First-principles data

formula	space group	theory	remark	result
ordered CdSe0.5Te0.5	R3m	PBEsol on HSE06 bands + SOC	-	directionally averaged electron mobility at room temperature 919.8 cm²/(V s); electron mobility in the ab plane at room temperature 905.1 cm²/(V s); c-axis electron mobility at room temperature 949.0 cm²/(V s); electron mobility along the stress direction at room temperature 949.0 cm²/(V s); mean electron mobility transverse to the applied stress at room temperature 905.1 cm²/(V s); directionally averaged hole mobility at room temperature 116.0 cm²/(V s)
ordered Mg0.5Zn0.5Se	R3m	PBEsol on HSE06 bands + SOC	doubtful	directionally averaged electron mobility at room temperature 470.7 cm²/(V s); electron mobility in the ab plane at room temperature 491.0 cm²/(V s); c-axis electron mobility at room temperature 430.1 cm²/(V s); directionally averaged electron mobility in the plane of the applied strain at room temperature 491.0 cm²/(V s); μ_n (300 K, normal to strain plane) 430.1 cm²/(V s); directionally averaged hole mobility at room temperature 33.13 cm²/(V s)